| Crystal | Case | Method | Remark | Vertical displacement of H$_{2}$O at 128.91 fs [Å] | Vertical displacement of H$_{2}$O at 155.91 fs [Å] |
|---|---|---|---|---|---|
| OH-terminated a-SiO$_{2}$, reconstructed, then dosed with HCl at 1.4 nm⁻² | recoil ejection of H2O from the surface, E$_{recoil}$ = 1.096 eV applied to H$_{2}$O as a whole along the outward surface normal, no covalent bond to the surface, O 2.30 Å below the topmost atom, 1.45 nm² surface cell, 0 K, one trajectory | r²SCAN molecular dynamics | may be off, as the trajectory didn't conserve energy well; a learned potential made the glass | 3.51 | 4.02 |